lanthanum orthotantalate in I4₁/a was studied in HSE06, where its calculated least direct gap equals 6.53 eV, its calculated band gap with spin-orbit coupling equals 6.35 eV and its calculated least direct gap with spin-orbit coupling equals 6.51 eV.
Y4AgGa3 in P4/mmm was studied in r2SCAN, where its electrons per atom (filled shells, Ga 4p) equals 2.3 and its band centre from the Fermi level (filled shells, Ga 4p) equals -1.98 eV.
Within r2SCAN, Ce₂Sc₃Si₄ in Pnma is found to have a net moment of 0.36 μB per atom.
K₂SrPbF₈ in P2/m was studied in r2SCAN, where its energy of formation equals -2.97 eV per atom.
Within r2SCAN+U, Sr₂CoO₂Cl₂ in I4/mmm is found to have a net moment of 0.00 μB per atom.
silver(I) hexafluoroarsenate in P3̄1c was studied in r2SCAN, where its field gradient Vzz (F) equals 19.8 ×10²¹ V/m² and its field gradient's asymmetry (F) equals 0.10.
Sc₄Ir₃Zn in R3̄m was studied in r2SCAN, where its states at the Fermi level per eV per atom of its element (Sc 3d) equals 0.27, its states at the Fermi level per eV per atom of its element (Ir 5d) equals 0.16 and its states at the Fermi level per eV per atom of its element (Zn 3d) equals 0.010.
Within r2SCAN+rVV10, Li₂BaGeSe₃S in Cm is found to have a mean Bader charge (Li) of 0.89 e, a mean Bader charge (Ba) of 1.47 e, a mean Bader charge (Ge) of 1.17 e, a mean Bader charge (Se) of -1.08 e and a mean Bader charge (S) of -1.18 e.